alpha-quartz SiO2 (P3221), B on Si's site next to Zr on Si's site, charge -1, atom: O with 1 B at 1.46 Å and 1 Zr at 1.89 Å, 1.5 Å from the defect | HSE06 ΔSCF on r²SCAN geometries (remark: such values missed their lab check) | change in oxygen 1s binding energy from its perfect-crystal value: -3.02 eV
Mo(110), with half a layer of O in threefold hollows (2×1), O atom (in C5MoO5; bonded to C, and to Mo of the surface; O-C 1.25 Å, O-surface Mo 2.17 Å) of reacted Mo(CO)6 (split into C5MoO5 (on Mo and O) and CO (on Mo)), coverage 0.89 per nm² | RPBE ΔSCF on r²SCAN+rVV10 geometries (remark: not checked against measurements; other products may be lower) | O 1s XPS chemical shift (work function of the adsorbate-free surface added) from O bound to C in gas-phase molybdenum hexacarbonyl: -3.73 eV
bare NiAl(110), O atom (bonded to C and Si) of intact adsorbed Si(OEt)4, coverage 1.08 per nm² | PBEsol ΔSCF on r²SCAN+rVV10 geometries (remark: not checked against measurements; partly dissociated, with a bond stretched by over 18%; the hole is probably overscreened in this small cell) | core-level O 1s binding-energy shift (relative to O bonded to C and Si in gaseous Si(OEt)4, after adding the adsorbate-free surface's work function): -0.60 eV
a-InGaZnO4 (low density, 5.53 g/cc), O atom (neighbours Ga at 1.82 Å (which has 4 O), In at 2.13 Å (3 O), In at 2.20 Å (6 O); 2.95 Å from the defect) at an O vacancy holding one H (charge -1; as H on metal; the missing O was bonded to 2 In and 1 Zn; nearest metals Zn at 1.7 Å, In at 1.7 Å, In at 2.3 Å, Zn at 3.2 Å and In at 3.3 Å) | HSE06 ΔSCF on r²SCAN geometries (remark: not checked against measurements; a learned potential made the glass; metals trap two of the electrons, and in HSE06 such forms are almost never as stable as charge +1; without the cell's charged background, about 0.2 eV higher per unit of positive charge) | O 1s core-level binding energy shift relative to the O average in the defect-free film: -0.36 eV
monoclinic HfO2 (P21/c), W on Hf's site next to a vacancy of Hf, charge -2, atom: O with 1 W at 1.77 Å and 1 Hf at 2.13 Å, 1.8 Å from the defect | r²SCAN ΔSCF (remark: such values missed their lab check) | O 1s core-level shift relative to the same site in the perfect crystal: 0.41 eV | O 1s core-level binding energy shift relative to the average over O sites in the perfect crystal: 0.17 eV | initial-state contribution to the O 1s core-level shift relative to the same site in the perfect crystal: 0.91 eV | ΔE_B(O 1s) due to final-state effects (vs. the same site in the pristine host): -0.50 eV
4H-SiC slab with SiO2-covered polar surfaces, O atom (bonded to 1 C at 1.45 Å and 1 Si at 1.62 Å with an angle of 126°; 0.6 Å into the amorphous SiO2 from the interface at the C face (000-1) of 4H-SiC) in a stack | r²SCAN ΔSCF on HSE06 geometries (remark: atoms' shifts narrowly missed their lab check; one small model of the interface) | O 1s binding energy shift relative to the average inside the amorphous SiO2: -0.39 eV
amorphous mixed oxide of indium, gallium and zinc in the atomic proportions 1:1:4, O atom (neighbours Zn at 1.87 Å (which has 4 O), Zn at 1.94 Å (5 O), Zn at 2.03 Å (6 O), Ga at 2.04 Å (5 O)), melt-quench model no. 3, without defects | HSE06 ΔSCF on r²SCAN geometries (remark: not checked against measurements; a learned potential made the glass) | O 1s core-level binding energy shift relative to the O average in the defect-free film: -0.42 eV
amorphous In-Ga-Zn oxide (In:Ga:Zn = 1:1:2), O atom (of those within 4 Å) whose 1s level changes most at interstitial H (charge -1) | LAK ΔSCF on r²SCAN geometries (remark: not checked against measurements; a learned potential made the glass; without the cell's charged background, about 0.2 eV higher per unit of positive charge; some sites include a lasting rearrangement of the glass; most sites probably have a lower form) | average O 1s chemical shift from the mean oxygen binding energy in the defect-free film (21 sites): -0.19 eV | XPS binding-energy shift of O 1s from the oxygen average in the defect-free film (lowest value among 21 sites): -0.81 eV | E_b(O 1s, highest of 21 sites) − E_b(O 1s, defect-free film mean): 0.45 eV | O 1s core-level binding energy shift relative to the O average in the defect-free film, averaged over the 5 sites bonded to 2 In and 2 Zn: -0.29 eV | average O 1s binding energy shift of the 4 O atoms coordinated by 1 In, 1 Ga and 2 Zn, with respect to the O average in the defect-free film: 0.13 eV
Si(001) with an overlayer of SiO2, O atom (bonded to 2 Si at 1.63 to 1.65 Å with an angle of 136°; 2.8 Å from the defect's centre; 1.9 Å into the amorphous SiO2 from the interface) at a Si dangling bond (backed by three O) with added SH (charge 0; 3.3 Å into the amorphous SiO2 from the interface) in a stack | r²SCAN ΔSCF on HSE06 geometries (remark: atoms' shifts narrowly missed their lab check; one small model of the interface) | O 1s BE shift (reference: mean peak position inside the amorphous SiO2, defect absent): -0.47 eV
amorphous mixed oxide of indium, gallium and zinc in the atomic proportions 2:1:1, O atom (of a hydroxyl; neighbours In at 2.27 Å (which has 6 O), In at 2.27 Å (5 O), In at 2.40 Å (5 O); H at 0.987 Å; 0.99 Å from the defect) at an O vacancy holding two H (charge +2; as one H on metal and a hydroxyl; the missing O was bonded to 3 In; nearest metals In at 1.9 Å, In at 2.1 Å, In at 2.3 Å, In at 3.1 Å and Ga at 3.3 Å) | r²SCAN ΔSCF (remark: a learned potential made the glass; without the cell's charged background, about 0.2 eV higher per unit of positive charge) | O 1s core-level binding energy shift relative to the O average in the defect-free film: 1.49 eV
amorphous mixed oxide of indium, gallium and zinc in the atomic proportions 5:1:6, O atom (neighbours Zn at 1.98 Å (which has 5 O), Zn at 1.99 Å (5 O), Zn at 2.00 Å (5 O), In at 2.12 Å (5 O)), melt-quench model no. 4, without defects | LAK ΔSCF on r²SCAN geometries (remark: not checked against measurements; a learned potential made the glass) | O 1s core-level binding energy shift relative to the O average in the defect-free film: 0.10 eV
amorphous In-Ga-Zn oxide (In:Ga:Zn = 10:1:1), O atom (of a hydroxyl; neighbours Ga at 2.00 Å (which has 6 O), In at 2.17 Å (4 O); H at 0.970 Å; 0.97 Å from the defect) at interstitial H (charge -1; as a hydroxyl; nearest metals In at 2.6 Å, Ga at 2.6 Å, Ga at 2.8 Å, In at 2.8 Å and In at 3.1 Å) | r²SCAN ΔSCF (remark: a learned potential made the glass; it may ionize in a larger cell; metals trap two of the electrons, and in HSE06 such forms are almost never as stable as charge +1; includes a lasting rearrangement of the glass; without the cell's charged background, about 0.2 eV higher per unit of positive charge) | O 1s core-level binding energy shift relative to the O average in the defect-free film: 1.78 eV